Computed values

α-bismuth triselenide was studied in r2SCAN+rVV10, where its shear modulus equals 20 GPa and its modulus of elasticity equals 51 GPa. When Bi2Se3 (rhombohedral, R-3m) is measured, the Young's modulus is 58.6 GPa (298 K, 360 nm polycrystalline (001)-oriented film on sapphire, nanoindentation).